ZrTaC2 (space group P4mm, No. 99) | BEEF-vdW | electronic density of states near the Fermi level (within about 0.4 eV): 0.279 states/eV per atom
BeZnTe2 (space group P-4m2, No. 115), uniaxial [001] strain of -0.75% | WC | calculated lowest direct band-gap energy E_dir: 1.941 eV
Pt2CuAl (space group P4/mmm, No. 123) | LAK | V/N: 14.2 Å³ per atom
Ca3Zn3BiSb2H3 (space group R3, No. 146) | DFT (LDA) | electron effective mass: 0.22 mₑ